According to r2SCAN meta-GGA, a dilute Bi solute in TaNb3C4 (Cmmm) has a ΔH_sol(Bi) of 6.21 eV, a solution energy of Bi at the solubility limit of 6.21 eV and a volume change per Bi solute atom of 9.9 Å^3. At the r2SCAN meta-GGA level, bismuth dissolved at low concentration in MgSi₂₃ (Pm-3n) shows a ΔH_sol(Bi) of 0.74 eV, a solution energy of Bi at the solubility limit of 1.10 eV and a volume change per Bi solute atom of 2.9 Å^3. According to DFT (PBEsol), bismuth dissolved at low concentration in Mo₃Si₄ (I4/mmm) has a ΔH_sol(Bi) of 2.84 eV, a solution energy of Bi at the solubility limit of 2.84 eV and a volume change per Bi solute atom of 12.4 Å^3. According to r2SCAN meta-GGA, bismuth dissolved at low concentration in Y₂Ge₅ (Pmmn) has a ΔH_sol(Bi) of -0.24 eV, a solution energy of Bi at the solubility limit of -0.05 eV and a volume change per Bi solute atom of 11.4 Å^3.